DFT results

α-cristobalite SiO$_{2}$(101) with 4.9 Q3 silanols (single Si-OH) per nm², reaction O-H* + SbI3 → O-SbI2* + HI (first ligand exchange), lateral cell area of 1.63 nm² by rev-vdW-DF2//r2SCAN+rVV10 (remark: not checked against measurements) => ΔE$_{ads}$ before reaction (negative if bound) -0.68 eV, E(separated products) − E(separated reactants) 0.51 eV, E$_{rxn}$ at the most stable site found (separated products vs. separated reactants) 0.30 eV, energy of the adsorbed products relative to the separated reactants, before desorption 0.12 eV, product desorption energy 0.39 eV
reaction Sc(N(CH3)2)3* → Sc(N(CH3)2)2* + N(CH3)2* on Al/Sc-terminated Al3Sc(111) precovered with 3.4 N(CH3)2 per nm², lateral cell area: 2.03 nm² by harmonic transition-state theory on RPBE//rev-vdW-DF2 (remark: the layer rearranges into a higher form than its reference, and a lower one may exist; may be too fast, as any rise to the separated fragments isn't counted) => log10 γ (reaction probability per gas-phase collision with the surface, no blocking by the layer, 300 °C) -31.9
W vacancy near the interface of amorphous HfO$_{2}$ on monolayer WSe$_{2}$, in monolayer WSe$_{2}$, 3.2 Å from interface 1, coordinated by 6 Se by TASK (remark: one site in one model; a metastable level in HSE06; the carrier is trapped on other atoms nearby; the defect moves or rebonds away from this site; the same calculation in HSE06 missed its lab check) => energy separation from the monolayer WSe$_{2}$ VBM up to the (+1/0) transition level 0.83 eV
the reactant complex of the gas-phase protolysis Mo((CH3)3CN)2(N(CH3)2)2 + H2O2 → Mo((CH3)3CN)2(N(CH3)2)(OOH) + HN(CH3)2, singlet by ωB97M-V//ωB97X-D3(BJ) (remark: not checked against measurements) => ΔH(298 K) relative to separated reactants -33.8 kJ mol⁻¹
exchange reaction RhCl3(g) + SiH2I2(g) → RhCl2I(g) + SiH2ClI(g) by PBE0-D3(BJ)//ωB97X-D3(BJ) (remark: not checked against measurements; a ground state's spin is unsure) => ΔH$_{rxn}$ at 298 K -82.0 kJ mol⁻¹
the first transition state in the aqueous cleavage of the Si-N bond of SiCl(OH)2-NHSiH3 (a cluster model of nitride with leftover Cl) by HF with HCl, 3 further explicit waters, etchant at 1 mol/L, its parts already together, associative path; at this point: Si-F forms by B3LYP-D4/C-PCM => internuclear distance of the scissile Si–N bond to the leaving group 1.822 Å, imag. freq. (abs. value) 195 cm⁻¹, Si-F distance (forming bond) 2.342 Å, angle of the bond being formed to the leaving-group bond 77 deg
rutile germania, point defect N$_\text{O}$, total spin moment of 1 μB in the 0 charge state and 0 μB in the -1 charge state by r2SCAN + one-dimensional multiphonon theory with HSE06 coupling (remark: other routes probably dominate; depends on where the coupling is taken; such values missed their lab check badly, and real capture can be far faster) => σ$_{n}$(T = 300 K) for direct multiphonon capture of an electron at a defect of charge 0 1.1e-17 cm²
amorphous In-Ga oxide (In:Ga = 1:5), O atom (bonded to 1 In and 2 Ga; 3.77 Å from the defect) at interstitial H (charge -1; as a hydroxyl; nearest metals Ga at 2.4 Å, Ga at 2.7 Å, In at 2.7 Å, Ga at 2.8 Å and In at 3.2 Å) by HSE06 on r2SCAN geometries (remark: such values missed their lab check; a learned potential made the glass; it may ionize in a larger cell; metals trap two of the electrons, and in HSE06 such forms are almost never as stable as charge +1) => C_Q(¹⁷O) 4.00 MHz
SiO$_{2}$/4H-SiC(11$\bar{2}$0) stack, C atom (bonded to 1 C at 1.53 Å and 3 Si at 1.94 to 1.99 Å; 1.7 Å from the defect's centre; 5.4 Å into the 4H-SiC from the interface) at a Si vacancy (charge +2; 5.3 Å into the 4H-SiC from the interface) in a stack by r2SCAN ΔSCF on HSE06 geometries (remark: atoms' shifts narrowly missed their lab check; one small model of the interface; atoms move off their sites) => C 1s binding energy shift with respect to the average in the interior of defect-free 4H-SiC 1.72 eV
IrAl intermetallic in Pm$\bar{3}$m, Ag diffusion by exchange with a vacancy, substitutional on the Al site, paired with V_Al by RPBE on r2SCAN geometries (remark: not checked against measurements; may not be converged with the cell's size) => vacancy–solute binding energy, positive for attraction -0.23 eV
A-lanthana, (Hf$_\text{La}$ + Y$_\text{La}$) complex, charge 0, spin 1/2, about C1 symmetry, nucleus: Y with 5 O at 2.22 to 2.43 Å, part of the defect, 3.58 Å from the atom with the most spin by PBEsol on HSE06 geometries => net spin within the atom's Voronoi cell 0.063 electrons
Al(CH$_{3}$)$_{2}$ + HBr abstraction channel of the gas-phase Br + AlH(CH$_{3}$)$_{2}$ reaction by ωB97X-D3(BJ) => length of the reacting Al–H bond in the first reactant 1.59 Å, Mayer bond order (MBO) of the reactive Al–H bond in the first reactant 0.94, Al Hirshfeld charge (first reactant) 0.55 e
reaction CoCp2* → Co(cyclo[CCHCHCHCH])(Cp)* + H* on Co/Si-terminated CoSi(100) precovered with 5.1 CH3 per nm², lateral cell area: 1.56 nm² by RPBE//rev-vdW-DF2 (remark: the reactant is unbound in this method, so this means little) => transition-state energy relative to the adsorbed reactant 0.27 eV
bare (101) surface of anatase TiO$_{2}$, surface Ti atom (bonded to 5 O, and to F of the adsorbate; 0.6 Å below the adsorbate-free surface's top heavy atom) beside reacted ClF3 (split into ClF2 (on O) and F (on Ti)), coverage = 0.86/nm2 by PBEsol ΔSCF on r2SCAN+rVV10 geometries (remark: its lab check passed, but had no case like this; other products may be lower; less sure, as electrons probably drifted into a level that the hole pulls down; less sure for a transition metal in a compound) => titanium 2p3/2 core-electron binding energy shift (ΔCEBE) from the same level in the substrate 0.30 eV
AlHF adsorbate on Ni$_{2}$Al$_{3}$(10$\bar{1}$1), Al-terminated by optB88-vdW//rev-vdW-DF2 (remark: the same calculation in rev-vdW-DF2 missed its lab check) => formation energy with respect to solid Al and gas-phase HF -2.40 eV
c-indium(III) oxide, point defect P$_\text{O}$, charge state +3, P relaxed off-center, resembling an interstitial–vacancy pair by r2SCAN => P displacement from the ideal lattice site 1.74 Å